DFT results

Q: What does HSE06 ΔSCF on r2SCAN+rVV10 geometries give for a surface F atom (bonded to 3 Al; 2.3 Å below the surface's top heavy atom; one of 7 alike) of fluorinated α-Al2O3(0001), with 5.1 terminal F and 5.1 bridging F per nm² (remark: its lab check passed, but had no case like this)?
A: The vacuum-referenced F 1s core-level binding energy calibrated against one experimental peak is 695.47 eV.

Q: What does r2SCAN ΔSCF give for an added F atom (bonded to 1 Ti at 1.92 Å and 1 Hf at 2.61 Å with an angle of 129°; 1.9 Å into the amorphous HfO2 from the electrode's outer plane) at F on O's site (1.9 Å into the amorphous HfO2 from the electrode's outer plane) in a stack of amorphous HfO2 sandwiched between TiN(001) electrodes with 5.2 additional O atoms/nm² (remark: atoms' shifts narrowly missed their lab check; one small model of the interface; the stack has a lower, rebuilt form; the oxide's binding energies are probably too high)?
A: The F 1s core-level binding energy referenced to E_F and calibrated against one experimental peak is 684.06 eV.

Task: estimate the r2SCAN ΔSCF on r2SCAN+rVV10 geometries result for an F atom (bonded to Si of the surface; F-surface Si 1.58 Å; one of 2 alike) of reacted NF3 (split into N (on Si) and 3 × F (on Si)) on Cl–Si(100)(2×1) with one Si–Cl bond per dimer atom (coverage 0.85 per nm²) (remark: other products may be lower).
Answer: F 1s core-level binding energy (CLBE, from the surface's pre-adsorption vacuum level, aligned to one measured peak) 691.83 eV

Task: estimate the r2SCAN ΔSCF on r2SCAN+rVV10 geometries result for an F atom (bonded to 3 Cu of the surface; one of 2 alike) of reacted NF3 (split into FN (on Cu) and 2 × F (on Cu)) on clean Cu(111) surface (coverage 1.14 per nm²) (remark: its lab check passed, but had no case like this; other products may be lower).
Answer: F 1s core-level binding energy relative to E_F (calibrated against one experimental peak) 682.98 eV

Q: What does r2SCAN ΔSCF on r2SCAN+rVV10 geometries give for an F atom (bonded to Mo, and to Al of the surface; F-Mo 2.21 Å, F-surface Al 1.78 Å; one of 2 alike) of intact adsorbed MoF6 on bare (110) face of NiAl (coverage 1.08 per nm²) (remark: its lab check passed, but had no case like this; partly dissociated, with a bond stretched by over 18%)?
A: The F 1s core-level binding energy relative to E_F (calibrated against one experimental peak) is 684.58 eV.

Q: What does r2SCAN ΔSCF on r2SCAN+rVV10 geometries give for an F atom (bonded to C; one of 3 alike) of intact adsorbed CF3COOH on amorphous HfO2 with 6.7 OH per nm² (coverage 0.84 per nm²) (remark: its lab check passed, but had no case like this; one small patch, and a learned potential made the glass; at best metastable, as a reacted form is lower; a bond of the surface opens)?
A: The F 1s core-level binding energy (CLBE, from the surface's pre-adsorption vacuum level, aligned to one measured peak) is 692.56 eV.

Q: What does PBEsol ΔSCF on r2SCAN+rVV10 geometries give for an F atom (in F3S; bonded to S; one of 3 alike) of reacted SF6 (split into F3S (on Ru) and 3 × F (on Ru)) on clean Ru(0001) surface (coverage 0.99 per nm²) (remark: its lab check passed, but had no case like this; other products may be lower)?
A: The F 1s core-level binding energy relative to E_F (calibrated against one experimental peak) is 686.04 eV.

Q: What does PBEsol ΔSCF on r2SCAN+rVV10 geometries give for an F atom (no bond to the surface; accepting 3 H bonds from N) of reacted hexafluorobutadiene (split into C4HF5 (with H from the slab, on N) and F (with no bond to the surface)) on (3NH2 + NH3)/AlN(0001) with one adsorbate on each top-layer Al (coverage 1.00 per nm²) (remark: its lab check passed, but had no case like this; the slab has an unscreened polarization field; the slab's own field lowers the top's lines by roughly 0.55 eV against the substrate's; other products may be lower)?
A: The F 1s core-level binding energy (CLBE, from the surface's pre-adsorption vacuum level, aligned to one measured peak) is 686.48 eV.

Task: estimate the RPBE ΔSCF on r2SCAN+rVV10 geometries result for an F atom (bonded to Al and Ru of the surface) of reacted SiF4 (split into F3Si (on Ru) and F (on Al and Ru)) on bare RuAl(110) (coverage 1.00 per nm²) (remark: its lab check passed, but had no case like this; other products may be lower).
Answer: F 1s core-level binding energy relative to E_F (calibrated against one experimental peak) 684.18 eV

Task: estimate the PBEsol ΔSCF on r2SCAN+rVV10 geometries result for an F atom (bonded to C; F-C 1.35 Å; one of 3 alike) of intact adsorbed hexafluoroacetylacetone (enol) on bare C54-TiSi2(001) (coverage 0.64 per nm²) (remark: its lab check passed, but had no case like this; the thin slab distorts; the surface is metastable, as it has a lower form).
Answer: F 1s core-level binding energy relative to E_F (calibrated against one experimental peak) 688.01 eV

Task: estimate the HSE06 ΔSCF result for an added F atom (bonded to 2 In at 2.09 to 2.15 Å with an angle of 109°; 1.5 Å into the amorphous In2O3 from the interface) at an O vacancy with added 2 F (charge 0; 0.8 Å into the amorphous In2O3 from the interface) in a stack of amorphous HfO2 on amorphous In2O3 (remark: atoms' shifts narrowly missed their lab check; one small model of the interface).
Answer: energy of the F 1s core level below the valence band maximum (VBM) of amorphous In2O3, calibrated to a single measured line 681.90 eV

Task: estimate the HSE06 ΔSCF on r2SCAN+rVV10 geometries result for an F atom (in C4F6; bonded to C; F-C 1.38 Å; one of 3 alike) of reacted hexafluorobutadiene (turned into C5H3F6 (with CH3 from the slab, on Si)) on α-cristobalite SiO2(101) with OSiMe3 and OH coverages of 2.4 and 2.4 nm⁻² (coverage 0.61 per nm²) (remark: its lab check passed, but had no case like this; one of several forms of this termination; other products may be lower).
Answer: F 1s core-level binding energy (CLBE, from the surface's pre-adsorption vacuum level, aligned to one measured peak) 691.67 eV